Simulation summary

Task: estimate the DFT-PBE result for Fe2Ni [Fmmm].
Answer: density of states within about 0.4 eV of the Fermi level 0.866 states/eV per atom, spin polarisation near the Fermi level -27.96 % and largest spin moment on one atom 2.524 μB

Task: estimate the DFT-PBE result for Ti3Nb3Al2C4 [P3m1, No. 156] (under uniaxial strain of +2% in the [11-20] direction).
Answer: density of states within about 0.4 eV of the Fermi level 0.324 states/eV per atom

Task: estimate the DFT (LDA) result for NbWSn2S8 [Pmm2, No. 25].
Answer: density of states within about 0.4 eV of the Fermi level 0.412 states/eV per atom

Q: What does DFT (LDA) give for cubic PdSe2 (-1.5% isotropic strain within the (111) plane)?
A: The density of states within about 0.4 eV of the Fermi level is 0.559 states/eV per atom.